Calculated properties

Calculations on the (110) surface plane of InNiBi [F-43m] (9.0 Å film) with optPBE-vdW yield a density of states within about 0.2 eV of the Fermi energy of 0.395 states/eV per atom. Calculations on the (010) surface plane of Zr3TaN2 [Cmcm] (11.0 Å film) with HISS (remark: doubtful: it includes the strain energy of another functional's geometry) yield a surface energy σ of 2.40 J/m^2. With hybrid DFT (HSE06), we obtain for Vac_Pt× in ScRhPt2 [P4/mmm] (32-atom cell, from the pure elements) (remark: doubtful: it includes the strain energy of another functional's geometry) a formation enthalpy of 2.75 eV. Calculations on PdNi3Ga3Al [R3] with BEEF-vdW yield a density of states within about 0.4 eV of the Fermi energy of 0.359 states/eV per atom. Calculations on the (110) surface plane of RhPdZnAl [P4mm] (4.3 Å film) with hybrid DFT (HSE06) (remark: doubtful: it includes the strain energy of another functional's geometry) yield a surface energy σ of 1.70 J/m^2. With DFT (r2SCAN), we obtain for the (010) surface of Ti6TaIn5 [Cmmm] (6.6 Å film) a computed Eg of 0.00 eV. Calculations on the (100) surface of ZrCuGeAs [P4/nmm] (3.7 Å film) with DFT (PBEsol) yield a surface energy σ of 1.51 J/m^2. Calculations on the (100) surface plane of NiAgCu5 [I4mm] (6.6 Å film) with SevenNet-0 (machine-learned potential) yield a surface energy σ of 1.45 J/m^2.